Q: What does DFT (r2SCAN) give for Cl-for-O substitution in the amorphous HfO2 layer of an Ru(0001)-electrode stack (interface 1, a-HfO2 side, 8.6 Å from the electrode's surface plane, site bonded to 3 Hf, 10.5×10¹³ /cm²) (remark: one site in one model; the charge is unsure)?
A: The charge state at the electrode's Fermi level is 1 e.

Q: What does LAK give for Y on Hf's site in a stack of monoclinic HfO2(010) between Mo(110) electrodes with 5.6 more O per nm² (10.5 Å from the electrode's outer plane at interface 2, in the monoclinic HfO2, at a site bonded to 7 O, 9.4×10¹³ per cm²) (remark: one site in one model)?
A: The charge state at the electrode's Fermi level is -1 e, the number of Bader electrons that the electrode gains from the defect is -0.40 and the Bader charge of the Y atom is 2.27 e.